Calculated properties

At the GGA-PBEsol level, a neutral aluminum monovacancy (V_Al) (site 2 of 3) in NbRu₅NiAl₅ (No. 119) (24-atom cell) shows a density of states within about 0.4 eV of the Fermi level of 0.614 states/eV per atom.
According to HSE06 hybrid DFT, Ca2Ir4ZnGe3 (P-4m2) has a density of states within about 0.4 eV of the Fermi level of 0.291 states/eV per atom.